Calculated properties

| Formula | Space group | Case | Theory | Remark | Result |
|---|---|---|---|---|---|
| aqueous 1:1 reaction of [In(H2O)6]³⁺ with the SO3²⁻ anion yielding [In(SO3)(H2O)5]⁺ plus H2O | - | ligand, in any protonation state: sulfite | PBE0-D3(BJ)/SMD//B3LYP-D4 with no outer waters | the same calculation in ωB97M-V/SMD missed its lab check; the method's mean absolute error on like measurements is 8.8 log units | decadic logarithm of the complexation constant at 25 °C 24.1 |
| bare α-Al2O3 (0001) substrate | - | surface O atom (bonded to 3 Al, and to C of the adsorbate; level with the adsorbate-free surface's top heavy atom) beside intact adsorbed CO2, coverage 0.73 × 10¹⁴ cm⁻² | r²SCAN on r²SCAN+rVV10 geometries | - | net Bader charge of the oxygen atom in the ground state -1.43 e; Bader charge on O in the core-hole state, including the charge of the hole -0.84 e |
| rutile TiO2 with 1 Zr for Ti in 16 formula units | - | stress-free, space group Fmmm, the ideal rutile cell's axes a ≤ b, single domain at 0 K and fixed strain | DFT-LDA | the same calculation in r2SCAN+rVV10 missed its lab check; functionals disagree over twofold along one direction; functionals disagree on whether it's polar; undoped rutile TiO2 comes out much too soft | orientationally averaged static dielectric constant 393; a-axis static dielectric constant 287; static dielectric constant along b 287; c-axis static dielectric constant 610 |
| rhombohedral Sb2Te3 | R-3m, no. 166 | carbon-for-tellurium substitution, at the 6c position, 3 × Sb at ⟨d⟩ = 3.00 Å | r²SCAN+rVV10 with HSE06 band edges | a further charge may be stable; this method missed its lab check | highest stable defect charge state 0.00 e; lowest charge state that is stable -2 e |
| Si2N2O with an amorphous structure | - | one Ar atom, site of lowest insertion energy in one supercell, nearest atom of the unperturbed glass 2.53 Å from its center, tightest contact Ar–O 2.70 Å, thermal motion neglected | r²SCAN+rVV10 | a learned potential made the glass | ω_harm of the guest (highest mode, fixed host) 190 cm⁻¹; 2nd largest harmonic wavenumber of the guest species with the host immobilized 160 cm⁻¹; 3rd highest harmonic eigenfrequency of the guest with the glass immobilised 140 cm⁻¹ |
| gaseous WH2(SiH3)Cp | - | - | ωB97M-V//ωB97X-D3(BJ) | a ground state's spin is unsure; strong spin-orbit coupling is left out | ΔE_ST (singlet minus triplet) 11.1 kJ/mol |
| TiO2 in the rutile structure with Ti partially replaced by Al and Ta (1 and 1, respectively, in 8 formula units) | - | (110) film, biaxial strain η = 0%, minimum-energy configuration among those sampled, Cm space group, ideal rutile coordinates with a ≤ b, single domain, strain-clamped, at 0 K | DFT-LDA | the same calculation in r2SCAN+rVV10 missed its lab check; for one orientation of the dopants; seems to include a switch that may be irreversible; the cell is polar, so this may be a frozen ferroelectric's response; undoped rutile TiO2 comes out much too soft | out-of-plane dielectric constant between fields of ±1 MV/cm 187; induced out-of-plane polarisation at a field of 1 MV/cm, in the stiffer sense 11.59 μC cm⁻²; ESD (1 MV/cm, field normal to film, stiffer sense) 5.57 J/cm³ |
| Ga-doped Ge (Fd-3m, 8.1×10²⁰ cm⁻³, 1.85 at.% substitutional Ga) | - | periodic dopants in charge state q = 0, undoped lattice parameters from r2SCAN, w/o SOC, CB edge taken as E_c(L) | HSE06 on r²SCAN geometries | this method missed its lab check; the band edge that is followed isn't the host's outermost in this method | calculated change in E_g on adding as many holes to the undoped host in jellium -0.022 eV |
| Te-doped Ge (Fd-3m, 3.4×10²⁰ cm⁻³, 0.781 at.% substitutional Te) | - | periodic dopants in charge state q = 0, undoped lattice parameters from r2SCAN, w/o SOC, CB edge taken as E_c(L) | DFT (r2SCAN) | not checked against measurements; its carriers are neither clearly free nor bound | conduction valley offset ΔE_Γ from the band edge (undoped host) -0.062 eV; conduction valley shift (E_Γ − E_c)_doped − (E_Γ − E_c)_undoped 0.024 eV; conduction valley offset ΔE_Δ from the band edge at k/k_X = 0.81 in the undoped crystal 0.346 eV; doped-minus-undoped energy of the conduction valley at fraction 0.81 along Γ–X, each referenced to its own band edge -0.051 eV |
| α-cristobalite SiO2(101) with 4.9 single silanols per nm² | - | etch step (*O)3Si(NH2) + H2O(g) → (*O)3Si(OH) + NH3(g) (H2O replacing NH2), 1.63 nm² cell | r²SCAN+rVV10 | - | Si–O distance of the newly created bond at the product geometry 1.61 angstrom |
| rock salt Al0.67Sc0.33N with In on 4.17% of the cation sites | - | stress-free, one quasi-random Al30Sc16In2N48 cell | HSE06 on r²SCAN+rVV10 geometries | the same calculation in r2SCAN+rVV10 missed its lab check | relative energy with respect to the wurtzite phase 148.3 meV per formula unit |
| wurtzite AlN with Sc on 25% of the cation sites | - | (0001) film at +2% biaxial strain, one quasi-random Al36Sc12N48 cell, single domain | DFT-LDA | not checked against measurements | elastic stiffness constant C11 309 GPa; elastic stiffness constant C12 142 GPa; elastic stiffness constant C13 134 GPa; elastic stiffness constant C33 177 GPa; elastic stiffness constant C44 118 GPa |
| CH3CHCHC adsorbed on the Ru (10-15) facet | - | - | RPBE//rev-vdW-DF2 | the same calculation in rev-vdW-DF2 missed its lab check | ΔE_f [CH4(g)/H2(g) reference] 3.67 eV |
| Al–I bond cleavage (Al(N(CH3)2)2I* → Al(N(CH3)2)2* + I*) on the Al/Sc termination of Al3Sc(111) | - | - | r²SCAN+rVV10//rev-vdW-DF2 | the same calculation in rev-vdW-DF2 missed its lab check; no saddle, as the path falls straight to the products | forward barrier on the proposed reaction coordinate, measured from the adsorbed reactant 0.08 eV; highest energy on the proposed pathway, relative to the vapor-phase reactant -2.22 eV |
| cubic TiSrO3 | Pm-3m, no. 221 | niobium-for-titanium substitution, optimal growth conditions for doping, Nb at 0 eV and Ti at -1.53 eV on a chemical-potential scale where the pure elements are 0 | r²SCAN with HSE06 band edges | not checked against measurements | formation energy in the +1 charge state with the Fermi level at the valence band maximum -3.20 eV; defect formation enthalpy with the Fermi energy at midgap -1.53 eV |
| amorphous Ga-Zn oxide (Ga:Zn = 1:1) | - | Ga atom (neighbours O at 1.79, 1.83 and 1.86 Å; nearest metal Zn at 2.69 Å; 1.68 Å from the defect) with the most spin in its sphere at an O vacancy (charge +1; the missing O was bonded to 2 Ga and 1 Zn; nearest metals Ga at 1.7 Å, Ga at 1.9 Å, Zn at 2.6 Å, Zn at 2.8 Å and Ga at 3.3 Å) | DFT (r2SCAN) | a learned potential made the glass; it may ionize in a larger cell; this form is never the stable one in HSE06 | spin-up minus spin-down s-electron count in the atomic PAW sphere 0.073 electrons; atomic p spin population (PAW sphere) 0.080 electrons; atomic d spin population ρ_d within the PAW radius 0.011 electrons |